At the r2SCAN + SOC level, valence-band holes in Ga₂TiO₅ [P2₁] shows a Seebeck coefficient at 900 K (doping 1e+18 per cm³) of 801 μV/K, a Seebeck coefficient at 900 K (doping 1e+19 per cm³) of 602 μV/K, a Seebeck coefficient at 900 K (doping 1e+20 per cm³) of 405 μV/K and a Seebeck coefficient at 900 K (doping 1e+21 per cm³) of 218 μV/K.
According to HSE06 + SOC, n-type carriers in Ba₂MgC₆O₆N₆ [R-3] has a highest power factor over relaxation time (300 K) of 12 ×10¹⁰ W/(m K² s), a highest power factor over relaxation time (600 K) of 18 ×10¹⁰ W/(m K² s) and a highest power factor over relaxation time (900 K) of 20 ×10¹⁰ W/(m K² s).
According to DFT-r2SCAN, Zn₄In₂O₇ [P6₃/mmc] (remark: without LO-TO splitting) has a top optical phonon of 736 cm⁻¹.
At the r2SCAN+U level, α-NaFeO₂ (remark: without LO-TO splitting) shows a top optical phonon of 550 cm⁻¹.
According to HSE06 + SOC, electrons in BiCdO2Cl [P21/m] has a Seebeck coefficient at 600 K (doping 1e+18 per cm³) of -605 μV/K, a Seebeck coefficient at 600 K (doping 1e+19 per cm³) of -408 μV/K, a Seebeck coefficient at 600 K (doping 1e+20 per cm³) of -224 μV/K and a Seebeck coefficient at 600 K (doping 1e+21 per cm³) of -92 μV/K.
At the DFT-r2SCAN level, orthorhombic perovskite NaSbO₃ (at 300 kelvin) shows a frequency below which heat is carried (50%) of 89 cm-1 and a frequency below which heat is carried (90%) of 266 cm-1.
According to DFT-r2SCAN, V₃S₄ [P6₃/m] has an energy of formation of -1.26 eV per atom.
At the r2SCAN + SOC level, NbAs₂ [C2/m] (remark: The undoped crystal's own electrons and holes change the coefficient by 10 μV/K or more up to 10²⁰ per cm³ at 300 K, up to 10²¹ at 600 K and up to 10²¹ at 900 K, and the second set's often at heavier doping and lower temperature too. Those values, of which some even have their sign reversed, hang on the overlap, and on giving electrons and holes the same relaxation time. r2SCAN can close a real gap. HSE06 gives these bands no gap) shows a undoped Seebeck coefficient (best conducting, 300 K) of -18 μV/K, a undoped Seebeck coefficient (best conducting, 600 K) of -38 μV/K, a undoped Seebeck coefficient (best conducting, 900 K) of -50 μV/K, a undoped Seebeck coefficient (second, 300 K) of 9 μV/K, a undoped Seebeck coefficient (second, 600 K) of -2 μV/K and a undoped Seebeck coefficient (second, 900 K) of -10 μV/K.
According to DFT-r2SCAN, Ho2Be2SiO7 [P-421m] has a rms displacement at 298 K (O, c) of 0.068 Å and a rms displacement at 298 K (O, perpendicular to c) of 0.073 Å.
According to DFT-r2SCAN, Ni 2p core electrons in L21 Ni₂NbAl (reference: NiAl, in space group 221) has a binding energy from the Fermi level of 852.62 eV, a binding energy shift of -0.18 eV, an initial state part of the shift of 0.02 eV and a screening part of the shift of -0.20 eV.
According to DFT-r2SCAN, ordoñezite (ZnSb₂O₆) has a mean phonon frequency (Zn) of 181 cm-1, a mean phonon frequency (Sb) of 241 cm-1 and a mean phonon frequency (O) of 474 cm-1.
According to r2SCAN + SOC, valence-band holes in ordered Mg₀.₅Zn₀.₅Se [P-4m2] has a Seebeck coefficient at 900 K (doping 1e+18 per cm³) of 722 μV/K, a Seebeck coefficient at 900 K (doping 1e+19 per cm³) of 524 μV/K, a Seebeck coefficient at 900 K (doping 1e+20 per cm³) of 330 μV/K and a Seebeck coefficient at 900 K (doping 1e+21 per cm³) of 160 μV/K.
At the r2SCAN + SOC level, n-type carriers in BiScS₃ [P2₁/m] (remark: The undoped crystal's own electrons and holes change the coefficient by 10 μV/K or more up to 10¹⁸ per cm³ at 900 K, and the second set's often at heavier doping and lower temperature too. Those values hang on the gap, and on giving electrons and holes the same relaxation time. r2SCAN usually makes a gap too narrow. HSE06 gives these bands a gap of 1.39 eV) shows a highest power factor over relaxation time (300 K) of 9.0 ×10¹⁰ W/(m K² s), a highest power factor over relaxation time (600 K) of 17 ×10¹⁰ W/(m K² s) and a highest power factor over relaxation time (900 K) of 21 ×10¹⁰ W/(m K² s).
According to DFT-r2SCAN, LaY3O6 [C2] has a highest polar longitudinal frequency of 603 cm-1.
At the DFT-r2SCAN level, LaMg₂H₇ [P4₁2₁2] shows a highest polar longitudinal frequency of 1324 cm-1.
According to HSE06 + SOC, ordered ZnTe₀.₅Se₀.₅ [P3m1] has a undoped Seebeck coefficient (a, 600 K) of -265 μV/K, a undoped Seebeck coefficient (a, 900 K) of -206 μV/K, a undoped Seebeck coefficient (c, 600 K) of -1000 μV/K and a undoped Seebeck coefficient (c, 900 K) of -701 μV/K.
According to DFT-r2SCAN, PdSnS [Pca2₁] has a rms displacement at 298 K (Pd, a) of 0.071 Å, a rms displacement at 298 K (Pd, b) of 0.070 Å, a rms displacement at 298 K (Pd, c) of 0.073 Å, a rms displacement at 298 K (Sn, a) of 0.077 Å, a rms displacement at 298 K (Sn, b) of 0.079 Å and a rms displacement at 298 K (Sn, c) of 0.078 Å.
At the DFT-r2SCAN level, Sr3NF3 [Pm-3m] (at 300 K) shows a median free path (heat carriers) of 24 nm, a median speed (heat carriers) of 2.7 km/s and a median lifetime (heat carriers) of 8.9 ps.
At the r2SCAN + SOC level, n-type carriers in SrMg₂Bi₂ [P-3m1] (remark: The undoped crystal's own electrons and holes change the coefficient by 10 μV/K or more up to 10¹⁸ per cm³ at 600 K and up to 10¹⁹ at 900 K, and the second set's often at heavier doping and lower temperature too. Those values hang on the gap, and on giving electrons and holes the same relaxation time. r2SCAN usually makes a gap too narrow. HSE06 gives these bands a gap of 0.50 eV) shows a Seebeck coefficient at 600 K (doping 1e+18 per cm³) of -591 μV/K, a Seebeck coefficient at 600 K (doping 1e+19 per cm³) of -412 μV/K, a Seebeck coefficient at 600 K (doping 1e+20 per cm³) of -223 μV/K and a Seebeck coefficient at 600 K (doping 1e+21 per cm³) of -73 μV/K.
According to DFT-r2SCAN, Ag₂BeSiS₄ [I-4] (at 300 kelvin) has a median free path (heat carriers) of 8.2 nm, a median speed (heat carriers) of 1.6 km/s and a median lifetime (heat carriers) of 7.0 ps.
At the DFT-r2SCAN level, ZnBeSi₂N₄ [I-4] shows a rms displacement along one axis at 298 K (Zn) of 0.061 Å, a rms displacement along one axis at 298 K (Be) of 0.070 Å, a rms displacement along one axis at 298 K (Si) of 0.050 Å and a rms displacement along one axis at 298 K (N) of 0.057 Å.
At the PBEsol + SOC level, half-Heusler HfRuSb shows an electron phonon coupling lambda of 0.62, a three lowest branches share of lambda of 45 %, a superconducting temperature of 2.6 K, a superconducting temperature anisotropic of 2.6 K, a superconducting temperature by McMillan's formula of 2.9 K and a superconducting temperature by Allen and Dynes formula of 2.9 K.
According to DFT-r2SCAN, Cr3SnS8 [R-3m] (remark: has imaginary modes) has a most imaginary phonon frequency of -181 cm-1 and a highest phonon frequency of 329 cm-1.
According to r2SCAN+U, α-TiO has a highest mode slope of 6.7 cm-1/GPa, a highest mode Gruneisen parameter of 2.07, a least Gruneisen parameter of modes from 50 cm-1 of -0.19 and a bulk modulus of 178 GPa.